trigonal InSiTe3 (P-31m), Mo replacing Te (Mo_Te), 1/18 substitution; EV93 (remark: doubtful: the moment doesn't fit the electron count, so bands are partly filled on this k-mesh); total spin moment per cell: 2.255 Bohr magnetons; largest local spin magnetic moment μ_spin: 1.721 Bohr magnetons
Ag2SnTiS4 (Pmn21), (010) surface, 13.1 Å film; DFT (PBEsol); IP: 5.50 eV
AgInTiS3, slab cut parallel to the (010) plane, slab thickness of about 8 Å, indexed in the ordered cell, In atoms nearest the surface replaced with Tl; DFT (PBEsol); mean density of states in a window of roughly ±0.2 eV centred on EF: 0.159 states/eV per atom
monoclinic V4Cr3Mo2 (Cm); DFT (r2SCAN); density: 7.782 g/cm³; mean nearest-neighbour distance: 2.532 angstrom; unit-cell parameter a: 9.016 angstrom; unit-cell parameter b: 4.162 angstrom; unit cell dimension c: 7.703 angstrom; ∠(a, c) of the conventional cell: 125.5 °
monoclinic InAl2P3 (Cc); DFT (r2SCAN); vt (polycrystal): 3.732 km s⁻¹; elastic-constant Debye temperature TD: 440.9 K
monoclinic Y2NiF8 (C2/m), (110) surface plane, 5.5 Å thin film; hybrid DFT (HSE06); IP: 7.90 eV
monoclinic In2Cu2Hf2SeS5 (Pm); DFT (PBEsol); calculated E_gap: 0.26 eV
rhombohedral MgCo2BiO6 (R3), neutral antisite Co on the Mg sublattice (Co_Mg), supercell of 40 atoms; DFT (r2SCAN) (remark: doubtful); mean density of states in a window of roughly ±0.4 eV centred on EF: 0.263 states/eV per atom; spin polarization near EF: -3.99 %; total spin moment per cell: 6.748 Bohr magnetons
rhombohedral CoPt3Se8 (R-3m), two-dimensional crystal, 2-layer slab; hybrid DFT (HSE06); calculated E_gap: 0.00 eV
tetragonal Sc5ZrAu4 (P4/mmm), Zn replacing Au (Zn_Au) (site 2 of 2), 1/16 substitution; MACE-MPA-0 (machine-learned potential); substitution energy E_sub: 0.83 eV
hexagonal Mg2NiAl3 (P6_3/mmc), neutral Al vacancy (V_Al), 36-atom supercell, referenced to the pure elements; DFT (r2SCAN); E_f: 1.07 eV
rhombohedral MoPd2 (R-3m), (11-20) surface plane, 11.0 Å thin film; DFT (r2SCAN); mean nearest-neighbour distance: 2.601 angstrom; extent of the slab's atomic coordinates along the surface normal: 9.695 angstrom; shortest interatomic distance: 2.404 angstrom